H-terminated Si(100)-(2×1), one H per surface dimer atom, reaction GeCl4 → GeCl3* + Cl*, A = 1.18 nm² per cell by r2SCAN+rVV10 => d(Cl–Si) of the new bond in the product 2.08 angstrom, d(Ge–Si) of the new bond in the product 2.39 angstrom
β-Si₃N₄(0001) facet functionalized with F at 6.0/nm² and NH at 6.0/nm², ligand transfer F* + BCl3 → Cl* + BFCl2, which hands Cl to a top Si atom (originally bonded to 3 N and 1 F), surface area of 1.50 nm² per cell by r2SCAN+rVV10 => bond length of the newly formed Cl–Si bond in the product state 2.07 angstrom
otherwise clean Si(001)-2×1, reaction SiH2Cl* → SiH2* + Cl* (decomposition of an adsorbed fragment; the group's Cl moves to a surface Si atom that is three or more bonds from its site, and its Si atom bonds to a surface Si atom that is two bonds from its site) at the two atoms of one dimer (Ge-SiH2Cl and Ge-Cl), 2.36 nm² cell by r2SCAN+rVV10 (remark: a state with two lone dangling bonds may have a lower, spin-polarized form) => d(Cl-Si) of the new bond, product 2.08 angstrom, product-state bond length of the newly formed Si–Si bond 2.40 angstrom